Calculated properties

* gas-phase ion-pair formation e⁻ + Zn(acac) → Zn⁺ + acac⁻ + e⁻, acac: acetylacetonato: r²SCAN-D4//ωB97X-D3(BJ) (remark: not checked against measurements) thermodynamic threshold (T = 0 K) 8.58 eV
* interstitial hydrogen near the interface between amorphous HfO2 and the underlying amorphous In3GaZn2O8, 0.1 Å into the amorphous HfO2 from interface 2, bonded to 1 O at charge +1, bonded to 1 Hf + 1 In at charge -1: HSE06 hybrid DFT (remark: one site in one model; one charge is only metastable; this method missed its lab check; includes rebonding) vertical defect level above the valence band edge of amorphous In3GaZn2O8, charge state 0 to +1 0.35 eV, lattice relaxation energy following the vertical 0 → +1 transition 5.02 eV, offset ΔQ of the potential energy minima in the configuration coordinate diagram, +1/0 6.3 amu^½ Å
* aqueous cleavage of the Si-P bond of SiH2(OH)-PH2 (a cluster model of phosphorus-doped silicon) by HF, 3 further explicit waters, etchant at 1 mol/L, associative path: ωB97M-V/C-PCM//B3LYP-D4 (remark: this method missed its lab check) complexation free energy at 25 °C (reactant complex minus separated reactants) 24.8 kJ mol⁻¹, Gibbs free energy of the first transition state (Si-F bond formation and 2 H transfers) relative to the separated reactants at 25 °C 62.2 kJ mol⁻¹, relative Gibbs energy of the intermediate adduct (25 °C, separated reactants taken as zero) 59.8 kJ mol⁻¹, relative Gibbs energy of the post-reaction complex (25 °C, separated reactants as zero) -74.3 kJ mol⁻¹
* amorphous 2:2:1 indium-gallium-zinc oxide, O atom (bonded to 3 Ga; 3.74 Å from the defect) at interstitial H (charge +1; as a hydroxyl; nearest metals Ga at 2.4 Å, In at 2.5 Å, Ga at 2.5 Å, Zn at 2.6 Å and Ga at 2.9 Å): r2SCAN meta-GGA (remark: such values missed their lab check; a learned potential made the glass) ¹⁷O quadrupolar coupling constant C_Q 4.09 MHz, η_Q 0.12
* polar orthorhombic (Pca21) Hf0.5Zr0.5O2 with Cd on 3.12% of the cation sites and compensating vacancies on 1.56% of the O sites, stress-free, one quasi-random Zr16Hf15CdO63 cell, single domain, axis 1 the long one and 3 along the polarization as counted from fluorite: DFT (PBEsol) (remark: not checked against measurements) 33 component of the piezoelectric stress tensor e -1.26 C/m², 31 component of the piezoelectric stress tensor e -1.30 C/m², 32 component of the piezoelectric stress tensor e -1.52 C/m², 15 component of the piezoelectric stress tensor e -0.18 C/m², 24 component of the piezoelectric stress tensor e 0.68 C/m²
* Langmuir–Hinshelwood step CoCl2* + BH2* → CoCl* + BH2Cl* on Co(0001): harmonic transition-state theory on optB88-vdW//rev-vdW-DF2 (remark: the same calculation in rev-vdW-DF2 missed its lab check on barriers; the saddle is only one stage's, and another may be higher; DFT didn't follow the whole path) log₁₀(k_1/s⁻¹), forward step, per site with θ = 1 for each adsorbed reactant, T = 200 °C 6.2, log₁₀(k_1/s⁻¹), forward step, per site with θ = 1 for each adsorbed reactant, T = 300 °C 7.3, log₁₀(k_1/s⁻¹), forward step, per site with θ = 1 for each adsorbed reactant, T = 400 °C 8.0, log₁₀(k_−1/s⁻¹), reverse step, per site with θ = 1 for each reacting adsorbate, T = 300 °C 10.9
* gaseous SiMe3(OiPr), name: isopropoxytrimethylsilane: ωB97X-D3(BJ) zero-point energy E_ZP 5.738 eV
* AlH2(Me-amd) on Al/Ir-terminated IrAl(110), Me-amd: N,N'-dimethylacetamidinate: optB88-vdW//rev-vdW-DF2 (remark: the same calculation in rev-vdW-DF2 missed its lab check; a bond is so stretched that an adsorbate may be little more than its pieces) adsorption energy, with more negative values meaning stronger binding -3.75 eV, reaction energy to form it from solid aluminum and gaseous CH4, NH3 and H2 0.09 eV
* α-quartz silicon(IV) oxide, complex of a B substitutional on Si and a F substitutional on O (BSi–FO), charge 0: r2SCAN meta-GGA mean Bader charge per atom for 2 Si atoms lying 3.3 Å from the defect center 3.23 e, Bader atomic charge at a single O site (distance to defect centre: 3.4 Å) -1.61 e, Bader atomic charge at a single O site (distance to defect centre: 3.6 Å) -1.61 e, mean Bader charge per atom for 2 O atoms lying 3.8 Å from the defect center -1.62 e, Bader atomic charge at a single O site (distance to defect centre: 3.9 Å) -1.62 e, Bader atomic charge at a single O site (distance to defect centre: 4.2 Å) -1.62 e
* clean (110) surface of RuAl, C atom (in C10H9Ru; bonded to H, 2 C and Ru; one of 6 alike) of reacted RuCp2 (split into C10H9Ru (on Al and Ru) and H (on Ru)), coverage 1.00 per nm²: r²SCAN ΔSCF on r²SCAN+rVV10 geometries (remark: not checked against measurements; other products may be lower) C 1s CLS (reference: C bonded to H, 2 C and Ru in RuCp2 gas, adsorbate-free surface WF added) -0.71 eV, initial-state part of the C 1s shift (relative to C bonded to H, 2 C and Ru in gaseous RuCp2, after adding the adsorbate-free surface's work function) 1.38 eV, final-state (screening) part of the C 1s shift (relative to C bonded to H, 2 C and Ru in gaseous RuCp2, after adding the adsorbate-free surface's work function) -2.09 eV
* hexagonal LuAuIn (P-62m, no. 189), r2SCAN structure: r²SCAN + Boltzmann transport with a constant relaxation time (remark: this method missed its lab check on Hall coefficients for a constant mean free path; so anisotropic that a polycrystal's value can lie far from the mean) ordinary R_H at 295 K (H ∥ a, low-field limit, negative if electron-like) 3.05 ×10⁻¹⁰ m³/C, low-field ordinary Hall coefficient R_H at 295 K for B ∥ c 77.0 ×10⁻¹⁰ m³/C, low-field ordinary Hall constant at 295 K, averaged over field directions (positive if hole-like) 27.7 ×10⁻¹⁰ m³/C
* gaseous As(NMe2): ωB97M(2)//PBE0-D3(BJ) (remark: a ground state's spin is unsure) singlet–triplet gap, E(triplet) − E(singlet) 3.3 kJ mol⁻¹